Simulation summary

| formula | space group | system | functional | result |
|---|---|---|---|---|
| tetragonal NiRh8 (001) surface | I4/mmm, no. 139 | thickness t = 3.8 Å | PBEsol | work function 5.3 eV |
| hexagonal GaPd2Sc (11-20) surface | P63/mmc, no. 194 | thickness t = 10.6 Å | HSE12s | density of states N(E) averaged over approximately EF ± 0.2 eV 0.470 states/eV per atom |